compound	system	method	remark	initial-state O 1s binding-energy shift (relative to its element's mean in the defect-free film) [eV]	initial-state O 1s binding-energy shift (relative to the same atom without the defect) [eV]
non-crystalline InGaZnO4 formed by cooling at 270 kelvin per picosecond	O atom (bonded to 2 In and 2 Zn; 3.87 Å from the defect) at interstitial H (charge +1; as a hydroxyl; nearest metals Ga at 2.3 Å, Zn at 2.5 Å, Zn at 2.7 Å, In at 2.8 Å and In at 3.5 Å)	r2SCAN meta-GGA	not checked against measurements; a learned potential made the glass; includes a lasting rearrangement of the glass; without the cell's charged background, about 0.2 eV higher per unit of positive charge; with the core hole its sign may differ	-0.09	0.15